Simulation summary

ZnInGaO4 (No. 160), indium-site vanadium, ordered structure, +2 charge state by HSE06 hybrid DFT (remark: its small supercell probably lowers the symmetry) → on-site force constant of V (softest direction) 22.1 eV/Å², on-site force constant of V (intermediate direction) 30.8 eV/Å², on-site force constant of V (stiffest direction) 31.1 eV/Å²
zinc-blende InP (No. 216), indium-site vanadium, charge q = 0, 2S = 2 by HSE06 hybrid DFT → on-site force constant of V (in any direction) 11.1 eV/Å²